Simulation summary

crystal  system  theory  result
second transition state in the aqueous oxidation of the Si-Si bond of SiH2-SiH2 in the ring SiH2(SiH2)3 (a cluster model of amorphous silicon) by HO2⁻  3 further explicit waters, etchant at 1 mol/L, multistep oxidation; at this point: Si-Si breaks  ωB97M-V/SMD//B3LYP-D4  WBI of the Si–Si bond to the leaving group 0.27; intrinsic atomic orbital (IAO) charge on the Si center -0.29 e; intrinsic atomic orbital (IAO) charge of the departing silicon 0.70 e
second transition state in the aqueous cleavage of the Si-Si bond of SiH(NH2)2-SiH3 (a cluster model of silicon-rich nitride) by OH⁻  3 further explicit waters, etchant at 1 mol/L, associative path; at this point: Si-Si breaks  ωB97M-V/SMD//B3LYP-D4  WBI of the Si–Si bond to the leaving group 0.29; intrinsic atomic orbital (IAO) charge on the Si center 1.48 e; intrinsic atomic orbital (IAO) charge of the departing silicon -0.25 e
first transition state in the aqueous cleavage of the Si-Si bond of Si(SiH3)2(OH)-SiH3 (a cluster model of silicon) by water (helped by F⁻)  3 further explicit waters, etchant at 1 mol/L, direct path with no adduct; at this point: Si-O forms, Si-Si breaks and H transfer  ωB97M-V/SMD//B3LYP-D4  WBI of the Si–Si bond to the leaving group 0.07; intrinsic atomic orbital (IAO) charge on the Si center 1.01 e; intrinsic atomic orbital (IAO) charge of the departing silicon -0.28 e; Wiberg index of the developing Si···O bond 0.73
first transition state in the aqueous cleavage of the Si-Si bond of SiF-Si at a corner of a ten-atom cage cut from silicon and capped with H, as on a (111) face (a cluster model of silicon) by HF  3 further explicit waters, etchant at 1 mol/L, associative path; at this point: Si-F forms and 2 H transfers  ωB97M-V/SMD//B3LYP-D4  WBI of the Si–Si bond to the leaving group 0.94; intrinsic atomic orbital (IAO) charge on the Si center 0.78 e; intrinsic atomic orbital (IAO) charge of the departing silicon 0.18 e; Wiberg index of the developing Si···F bond 0.28
second transition state in the aqueous cleavage of the Si-Si bond of SiH(SiH3)2-SiH3 (a cluster model of silicon) by water (helped by ethylenediamine)  3 further explicit waters, etchant at 1 mol/L, associative path; at this point: Si-Si breaks and H transfer  ωB97M-V/SMD//B3LYP-D4  WBI of the Si–Si bond to the leaving group 0.25; intrinsic atomic orbital (IAO) charge on the Si center 0.61 e; intrinsic atomic orbital (IAO) charge of the departing silicon -0.16 e
second transition state in the aqueous cleavage of the Si-Si bond of Si(OH)3-SiH3 (a cluster model of silicon) by F⁻  6 further explicit waters, etchant at 1 mol/L, associative path; at this point: Si-Si breaks  ωB97M-V/SMD//B3LYP-D4  WBI of the Si–Si bond to the leaving group 0.24; intrinsic atomic orbital (IAO) charge on the Si center 1.90 e; intrinsic atomic orbital (IAO) charge of the departing silicon -0.26 e
the first transition state in the aqueous cleavage of the Si-Si bond of Si(SiH3)2(OH)-SiH3 (a cluster model of silicon) by NH3  3 further explicit waters, etchant at 1 mol/L, direct path with no adduct; at this point: Si-N forms and Si-Si breaks  ωB97M-V/SMD//B3LYP-D4  WBI of the Si–Si bond to the leaving group 0.07; intrinsic atomic orbital (IAO) charge on the Si center 0.93 e; intrinsic atomic orbital (IAO) charge of the departing silicon -0.27 e; Wiberg index of the developing Si···N bond 0.57